DFT results

Compound, Space group, Theory, net magnetization [Bohr magnetons per atom]
potassium iodide, No. 63, r2SCAN+rVV10, 0.00